SiC: 4H-SiC with 1 B and 1 N added, and 1 C removed, structure 94beb5 by PBEsol => energy from the start -1.70 eV
Si: the Si(001) surface with 1 B, 2 P and 1 H added, structure 42a4d7 by PBEsol => energy from the start -1.53 eV